First-principles data

rev-vdW-DF2 gives the band of the antisymmetric deformation of CH3 bonded to Si (6 modes per cell) at the reacting site after the step N-H* + SiMe3(NMe2) → N-SiMe3* + HNMe2 on a-Si3N4 surface (4.3 NH2 nm⁻², 4.3 NH nm⁻²) (simulation cell of 1.2 nm²) (remark: such values missed their lab check in r2SCAN+rVV10; one small patch, and a learned potential made the glass; the product may have lower forms) a harmonic wavenumber (intensity-weighted mean) of 1409 cm-1.
r2SCAN+rVV10 predicts that the etch step (*Ge)2(*GeF)GeF + HF(g) → (*Ge)2GeF2 + *GeHF (HF breaking the Ge-Ge dimer bond) on Ge(100)-2×1 with the dangling bond of every dimer atom saturated by one F (in-plane cell area of 1.28 nm²) (remark: not checked against measurements) has an adsorption energy before reaction (negative if bound) of -0.58 eV.
HSE06 predicts that the In_{C} defect in 3C-silicon carbide (net charge: +1, number of unpaired electrons: 2) (remark: rough, as its electronic state depends on the k-points) has a distance from In to Si (the nearest Si) of 2.31 Å, a stretching force constant between In and Si (the nearest Si) of 14.1 eV/Å², a distance from In to Si (the 2nd to 4th nearest Si) of 2.31 Å and a stretching force constant between In and Si (the 2nd to 4th nearest Si) of 13.3 eV/Å².
r²SCAN predicts that a Zn atom (bonded to 4 O; 3.37 Å from the defect) at an O vacancy (charge 0; the missing O was bonded to 3 Zn; nearest metals Zn at 1.6 Å, Zn at 1.7 Å, Zn at 2.1 Å, Zn at 3.0 Å and Zn at 3.0 Å) in amorphous mixed oxide of indium, gallium and zinc in the atomic proportions 1:1:4 (remark: such values missed their lab check; a learned potential made the glass) has a quadrupole coupling C_Q of ⁶⁷Zn of -16.1 MHz and a field-gradient asymmetry η of 0.32.
r²SCAN gives S_{O}–Sc_{Hf} in monoclinic hafnium dioxide [#14] (O site (3 × Hf, 2.04–2.14 Å), q = -1) (remark: such values missed their lab check) an initial-state O 1s binding-energy shift from the perfect crystal (one atom 3.4 Å from the defect's centre, the higher in value of 2 sorts there) of -0.15 eV, an initial-state O 1s binding-energy shift from the perfect crystal (one atom 3.5 Å from the defect's centre) of -0.27 eV, an initial-state O 1s binding-energy shift from the perfect crystal (one atom 3.8 Å from the defect's centre) of -0.17 eV, an initial-state O 1s binding-energy shift from the perfect crystal (one atom 3.9 Å from the defect's centre) of -0.30 eV and an initial-state O 1s binding-energy shift from the perfect crystal (one atom 4.8 Å from the defect's centre) of -0.30 eV.
DD-PBE0 on HSE06 geometries predicts that F_{O}–F_{O} in rutile titania (charge +1, spin 1/2, about C1 symmetry, nucleus: O with 3 Ti at 1.86 to 2.02 Å, 2.02 Å from the atom with the most spin) (remark: this charge is never the stable one; the sign means little, as η is near 1) has a quadrupole coupling eQVzz/h of ¹⁷O of 1.14 MHz.
optB88-vdW//rev-vdW-DF2 gives the reaction Ru(CH2CHCH2)2(cod)* → Ru(CH2CHCH2)2* + cod* on Ru(0001) precovered with 7.5 NH per nm² (1.59 nm² cell, cod: 1,5-cyclooctadiene) (remark: the same calculation in rev-vdW-DF2 missed its lab check on clean surfaces' barriers; the layer has a lower arrangement that the search missed) an activation barrier from the adsorbed reactant of 2.34 eV and an energy of the transition state relative to the gas-phase reactant of 1.28 eV.
ωB97M-V//ωB97X-D3(BJ) predicts that the gas-phase protolysis VOCl3 + CH3CH(CH3)OH → VO(CH3CH(CH3)O)Cl2 + HCl (remark: this method missed its lab check on activation energies) has an activation enthalpy at 298 K (from separated reactants, singlet path) of 28.1 kJ/mol.
RPBE on PBEsol geometries gives zinc replacing platinum at the pure edge (1/2)⟨110⟩ dislocation in cubic platinum (Pt) [#225] (dislocation with b = 1/2⟨110⟩ lying along ⟨112⟩ in the (111) slip plane, defect–image distance 9.6 Å along the line) (remark: the same calculation in r2SCAN missed its lab check in other metals) a binding energy to the dislocation (positive if they attract) of 0.06 eV.
LAK on r2SCAN geometries predicts that an O atom (bonded to 1 In, 1 Ga and 2 Zn; 2.74 Å from the defect) at an O vacancy with one H 4.4 Å away (charge +1; as H on metal; the missing O was bonded to 2 Ga and 1 Zn; the metals nearest to the vacant site are Ga at 1.8 Å, Ga at 2.0 Å, Zn at 2.7 Å, Zn at 2.9 Å and Zn at 3.2 Å) in amorphous InGaZnO4 (cooled at 3 K/ps) (remark: such values missed their lab check; a learned potential made the glass; the sign means little, as η is near 1) has a quadrupole coupling C_Q of ¹⁷O of 2.46 MHz.
HSE06 on r2SCAN geometries gives an H atom (of a hydroxyl; nearest O at 0.973 and 2.12 Å; its O has Ga at 1.93 Å (which has 5 O), Zn at 2.08 Å (5 O), Zn at 2.16 Å (5 O)) at interstitial H (charge +1; as a hydroxyl; nearest metals Zn at 2.4 Å, Ga at 2.4 Å, Ga at 2.5 Å, Zn at 2.6 Å and Ga at 2.7 Å) in amorphous ternary oxide containing gallium and zinc in a mole ratio of 2 to 1 (remark: such values missed their lab check, which had only other elements; a learned potential made the glass) a quadrupole coupling C_Q of ²H of 0.275 MHz and a field-gradient asymmetry η of 0.03.
r2SCAN on r2SCAN+rVV10 geometries predicts that a surface O atom (bonded to 3 Y, and to Hf of the adsorbate; 0.3 Å below the adsorbate-free surface's top heavy atom; one of 3 alike) beside reacted HfCl4 (split into Cl3Hf (on O and Y) and Cl (on Y)) on clean (111) facet of bixbyite-structured Y2O3 (surface coverage 0.52 nm⁻²) (remark: other products may be lower) has a Bader charge of O (ground state) of -1.39 e, a Bader charge of O (with the core hole, counting its charge) of -0.83 e and a range of the initial-state O 1s shifts over the like atoms (highest less lowest) of 0.37 eV.
RPBE//r2SCAN+rVV10 gives the reaction O-SiCl3* + H2O + pyridine → O-SiCl2(OH)* + pyridine·HCl (co-reactant's ligand exchange; following O-H* + SiCl4 → O-SiCl3* + HCl; the grafted Si is bonded to one O of the surface) on α-cristobalite SiO2(101) surface with 4.9 single silanol groups/nm² (simulation cell of area 1.63 nm²) (remark: not checked against measurements) a co-adsorption energy of both molecules before reaction (negative if bound) of -0.66 eV, a reaction energy (from the separated reactants to the separated products) of -0.60 eV, a reaction energy (from the separated reactants to the separated products, at the best site found) of -0.70 eV, a reaction energy (from the separated reactants to the adsorbed products, before desorption) of -0.86 eV and a desorption energy of the gaseous product of 0.26 eV.
TASK gives O_i near the interfaces of Hf0.5Zr0.5O2 with a SiO2 interlayer on Si(001) (Δz = 0.6 Å into Si from interface 1 (top (001) face, Si against SiO2), 2 Si bonded in the 0 state, 2 Si in the -2 state) (remark: one site in one model; a metastable level in HSE06; its rebonding leaves an atom further out short of a bond; the defect moves or rebonds away from this site; not converged with the cell's size; its depth differs with its charge; the same calculation in HSE06 missed its lab check) a transition level above valence band of Si (0/-1) of 0.51 eV.
PBEsol predicts that CoAl [Pm-3m] (under a constant hydrostatic pressure of 8 GPa, in tension along [111], other stresses relaxed, stress and strain counted from the hydrostatic state) has a true tensile stress (at 1% tensile strain) of 3.92 GPa, a true tensile stress (at 2.5% tensile strain) of 9.16 GPa, a true tensile stress (at 5% tensile strain) of 16.3 GPa, a true tensile stress (at 7.5% tensile strain) of 22.0 GPa, a true tensile stress (at 10% tensile strain) of 26.3 GPa and a true tensile stress (at 12.5% tensile strain) of 29.5 GPa.
transition-state theory on r2SCAN+rVV10 with PBEsol's prefactor predicts that a single Au adatom on Rh(111) under 1.5% of biaxial tension (remark: not checked against measurements; the slab's magnetism may be an artefact) has a rate per path of hopping in the easiest direction (25 °C) of 6.2e+09 s⁻¹ and a rate per path of hopping in the easiest direction (100 °C) of 1.8e+10 s⁻¹.
PBEsol predicts that one Al adatom on Al(111) with substitutional Cr at x = 0.25 in the first atomic layer (remark: the same calculation in r2SCAN+rVV10 missed its lab check on metal adatoms; the added element's arrangement is assumed) has an adsorption energy from the free atom (negative if bound) of -2.943 eV.
rev-vdW-DF2 gives a 4-atom Ti cluster on monolayer WS2 (lowest form found, unreacted with the surface) (remark: the same calculation in r2SCAN+rVV10 missed its lab check; the intact adatom is only metastable) a binding energy per atom against isolated adatoms (positive if bound) of 1.48 eV.
harmonic transition-state theory on optB88-vdW//rev-vdW-DF2 gives the reaction Al(N(CH3)2)(acac)* → Al(N(CH3)2)* + acac* on Al-terminated Ni2Al3(10-11) (acac: acetylacetonate) (remark: the same calculation in rev-vdW-DF2 missed its lab check on barriers) a log10 of the forward rate constant in s⁻¹ (200 °C) of 1.8, a log10 of the forward rate constant in s⁻¹ (300 °C) of 3.9, a log10 of the forward rate constant in s⁻¹ (400 °C) of 5.4 and a log10 of the backward rate constant in s⁻¹ (300 °C, per site at unit coverages) of 4.9.
HSE06 gives a Ge dangling bond backed by two Si and one Ge near the interface of SiO2 on relaxed Si0.75Ge0.25(001) (0.9 Å into the Si0.75Ge0.25 from interface 1, total charge +1, reaction: Ge-H → bare Ge + H in a nearby bond) (remark: one path at one site in one model; the products have a lower arrangement; this method missed its lab check) a reverse barrier of 0.32 eV.
transition-state theory with Eckart tunneling on ωB97M-V//ωB97X-D3(BJ) gives the gas-phase reaction MoO2(acac)2 + SiH(NH2)3 → MoH(O)(OSi(NH2)3)(acac)2 (second reactant: a molecular model of a hydride on nitride; surface modeled: silicon nitride; acac: acetylacetonate) (remark: not checked against measurements) a log10 of the rate constant in cm³ molecule⁻¹ s⁻¹ (100 °C, high-pressure limit) of -28.6, a log10 of the rate constant in cm³ molecule⁻¹ s⁻¹ (200 °C, high-pressure limit) of -26.1, a log10 of the rate constant in cm³ molecule⁻¹ s⁻¹ (300 °C, high-pressure limit) of -24.5 and a log10 of the rate constant in cm³ molecule⁻¹ s⁻¹ (400 °C, high-pressure limit) of -23.3.
HSE06 on r2SCAN geometries gives an H atom (neighbours Zn at 1.67 Å (which has 3 O), In at 2.02 Å (5 O); nearest O at 2.49 and 2.65 Å) at an O vacancy with one H 2.4 Å away (charge -1; as H on metal; the missing O was bonded to 1 In, 1 Ga and 2 Zn; the metals nearest to the vacant site are In at 1.7 Å, In at 1.9 Å, Ga at 2.5 Å, In at 2.5 Å and In at 3.4 Å) in amorphous mixed oxide of indium, gallium and zinc in the atomic proportions 3:2:1 (remark: such values missed their lab check, which had only other elements; a learned potential made the glass; it may ionize in a larger cell; metals trap two of the electrons, and in HSE06 such forms are almost never as stable as charge +1) a quadrupole coupling C_Q of ²H of 0.054 MHz and a field-gradient asymmetry η of 0.30.
r2SCAN+rVV10 gives a tetragonal BaTiO3(001) thin film (space group P4mm) with platinum (001) top and bottom electrodes shorted together (BaO-terminated film of 17 cation planes under -3% biaxial strain, fcc Pt electrodes coherently strained to the film, sharp interfaces, monodomain) (remark: not checked against measurements) an out-of-plane electric field in the film (negative if it opposes the polarization) of 0.9 MV/cm.
r2SCAN+rVV10 predicts that one NH3 molecule in GeSe2 with an amorphous structure (at one supercell's bottleneck, with a closest H–Se contact of 2.66 Å and its centre 2.26 Å from the nearest atom of the empty host) (remark: a learned potential made the glass; one of the path's saddles is unconfirmed, so the barrier may be too low; a lower path may be missing) has a length of the hop over the barrier of 3.4 Å, a largest net move of an atom of the glass in the hop over the barrier of 0.9 Å, a barrier of that single hop from its shallower side (at coarser settings) of 0.20 eV and a barrier of that single hop from its deeper side (at coarser settings) of 0.64 eV.